DFT results

| Formula | Symmetry | Case | Functional | Remark | Result |
|---|---|---|---|---|---|
| Sc2Ga3AlN6 | C2/m | P substituting for N (next to 2 Al, 1 Ga and 3 Sc), 1 in 18 | N12 | - | calculated widest DOS gap near the Fermi level E_F 1.324 eV; calculated gap between the highest occupied and lowest unoccupied levels 1.324 eV |
| Sn2InSbTe5 | P21 | - | r2SCAN+rVV10 | - | mean interlayer spacing ⟨d⟩ 9.765 angstrom |
| Mg2Sc3Ni2 | - | (110) film, about 11 Å thick (on the ordered crystal's own axes), with Cd for the outermost Mg | r²SCAN | - | net magnetization 0.1 μB/atom |
| Rb2CdZn2O4 | C2/m, monoclinic | neutral H_i, 36 atoms/cell | HSE | - | calculated widest DOS gap near the Fermi level E_F 2.472 eV; calculated gap between the highest occupied and lowest unoccupied levels 0.000 eV |
| Hf3RhAu2Al3 | P-62m, hexagonal | (10-10) surface plane, film 5.8 angstroms in thickness | r²SCAN | - | nearest-neighbor distance averaged over all atoms 2.562 angstrom; height difference between the highest and lowest nuclei in the film 4.348 angstrom; minimum interatomic distance 2.514 angstrom |
| Cs2PbBr4 | C2/m, monoclinic | - | HSE | - | cell length a 14.36 angstrom; b-axis lattice constant 4.654 angstrom; lattice parameter c 9.600 angstrom; calculated density 4.538 g/cm3; nearest-neighbor distance averaged over all atoms 3.228 angstrom; conventional unit-cell parameter β 115.3 ° |
| HfTiW2O8 | Cm, monoclinic | - | PET-OMAD-S+D3(BJ) (machine-learned potential) | - | average volume per atom 13 Å³/atom |
| In4Al2NP5 | Pm | Ge substituting for P (site 4 of 5), 1 in 10 | r2SCAN+D3(BJ)-ATM | - | substitutional energy 1.8 eV |
| NiSe2 | I4_1/amd, tetragonal | (110) surface plane, film 9.7 angstroms in thickness | GGA-PBEsol | - | electronic density of states near the Fermi level (within about 0.2 eV) 0.534 states/eV per atom |
| ZnRhF6 | R-3, rhombohedral | (10-10) surface plane, film 7.2 angstroms in thickness | HSE | doubtful: this k-mesh is coarse for a metal | electron affinity 7.9 eV |
| HfTa4C3N | Cm, monoclinic | - | r²SCAN | - | formation enthalpy -0.9 eV/atom |
| In5GaP4Sb2 | Cm, monoclinic | Mg_In (site 2 of 5), substitution level 1/15 | r²SCAN | - | substitutional energy -0.1 eV |
| GaAlTe3 | Cc, monoclinic | - | r²SCAN | - | calculated band gap 1.0 eV |
| MgSc2Si2 | P4/mbm, tetragonal | Mn_Sc, substitution level 1/12 | GGA-PBEsol | - | substitutional energy 2.4 eV |
| AgCuAu2Sn2 | Cmme | (010) surface, 6.6 Å film | DFT-LDA | doubtful | electronic density of states near the Fermi level (within about 0.2 eV) 0.287 states/eV per atom |
| BaAu4In6 | P-6m2, hexagonal | neutral V_Au (8-fold site), supercell size: 33 atoms, reference: pure elements | GGA-PBEsol | doubtful | E_f 1.0 eV |